Simulation summary

The recoil ejection of NH from the surface of (0001) surface of β-Si3N4 bearing 6.0 NH2 and 6.0 NH per nm² (1.50 nm² cell, 0 K, one simulation of a 11.26 eV kick along the outward normal to the whole NH unit, which is anchored by 2 N-Si bonds and whose N sits 2.35 Å below the top atom) was studied in r2SCAN molecular dynamics, where its perpendicular kinetic energy E⊥ of NH at 71.56 fs equals 0.27 eV, its perpendicular kinetic energy E⊥ of NH at 98.56 fs equals 0.29 eV and its perpendicular kinetic energy E⊥ of NH at 124.04 fs equals 0.29 eV.